Computed values

VO2(OH)·H2O in Pc / r2SCAN+D4 / formation energy -1.68 eV/atom
Ba2C3 in C2/m / r2SCAN+rVV10 / bulk modulus 55 GPa
Hf4Ge3(310) in I-43d / DFT-r2SCAN / surface energy 1.81 J/m2
TaS2Br2 in C2/m / G0W0 with spin-orbit coupling / computed band gap 2.98 eV
beta-tellurium dioxide / DFT-r2SCAN / density 5.55 g/cm³ / energy above competing phases -63 meV/atom / cohesive energy 3.71 eV/atom [lab value: density 5.751 g/cm³ (tellurite, 298 K, X-ray cell volume); TeO2 (P41212): cohesive energy 3.57 eV per atom (heats of formation)]
AlCd3Ti2 in Cmcm / DFT-r2SCAN / density 6.72 g/cm³ / energy above competing phases 124 meV/atom / cohesive energy 2.74 eV/atom / states at Fermi level 0.67 per eV per atom
Ta2NbW6Os in P4/mmm / DFT-r2SCAN / shear modulus 132 GPa / Young's modulus 344 GPa
Mg2CdZn2Te5 in I-4m2 / r2SCAN+rVV10 / formation energy -0.71 eV/atom
ordered Ta0.75Nb0.25Re(103) in I4/mmm / DFT-r2SCAN / surface energy 3.74 J/m2
Ni3CsGe2Si2 in R-3m / DFT-PBEsol / volume 18.9 Å³/atom
Rh2TmSi in Cmcm / DFT-r2SCAN (remark: 4f moments left out) / magnetic moment 0.00 μB/atom
Cd2Sb3I in C2/c / r2SCAN+rVV10 / formation energy -0.22 eV/atom
ZnMg2O3 in I4/mmm / DFT-r2SCAN / hole self-trapping energy 0.15 eV / depth of the self-trapped hole's level 1.42 eV
BeReTi2(102) in P4/mmm / DFT-r2SCAN / surface energy 2.64 J/m2
Zr3TaN4 in Pm-3m, (100) surface / learned potential, on a structure that it relaxed and DFT didn't / adsorption energy of CO by a learned potential, on a structure that it relaxed and DFT didn't -1.23 eV
SnCd8Mg7Si16P32 in P2 / GLLB-SC / computed band gap in GLLB-SC 0.73 eV
V4RhS8(1-10) in P-1 / DFT-r2SCAN / adsorption energy of whole H2 in r2SCAN -0.48 eV
La2Sn2O7 in Fd-3m / G0W0 with spin-orbit coupling / computed band gap 4.90 eV [lab value: optical gap 3.93 eV (cubic, hydrothermal powder, 13 nm crystallites, from absorption edge, UV-vis diffuse reflectance)]
Hg3Zr2(001) in I4/mmm / DFT-PBEsol / surface energy 0.88 J/m2
W3TaB4 in Imm2 / RPBE (remark: −1.17 eV and −1.48 eV on other faces) / adsorption energy of N by RPBE -0.83 eV
NaAg2Te2 in P-3m1, (10-11) surface / DFT-r2SCAN / work function 5.33 eV
AlTi3O8 in Pmmn / DFT-HSE06 / computed band gap 1.50 eV
MgCrZr2N4 in I-4m2 / DFT-r2SCAN / shear modulus 152 GPa / Young's modulus 369 GPa
Pb2BaF6 in I4/mmm / r2SCAN+U / bulk modulus 71 GPa
Zr3EuC2N2 in R-3m / DFT-r2SCAN / bulk modulus 203 GPa
zircon-type thulium vanadate / the study of doping limits (r2SCAN, against HSE06's band edges) / n-type doping limit below the conduction-band bottom -0.86 eV / p-type doping limit above the valence-band top 1.09 eV
AlCuSi2As4 in P-42m / r2SCAN+rVV10 / magnetic moment 0.00 μB/atom
HfSc2MgTe6 in P-31m / G0W0 with spin-orbit coupling / computed band gap 1.14 eV
Zr6Sc2Mg2C3N7 in Cmmm / DFT-r2SCAN / formation energy -1.56 eV/atom
lutetium tungstate (Lu2W3O12) in Pbcn, (100) surface / DFT-r2SCAN / ionization potential 8.29 eV
SmMnSi2 in Cmcm, (131) surface / DFT-r2SCAN / surface energy 1.26 J/m2
Cs3PF6Te in P4/mbm / DFT-HSE06 / computed least direct gap 2.44 eV